First-principles data

PtSiTi (F4̄3m) | PBE | bulk modulus: 165 GPa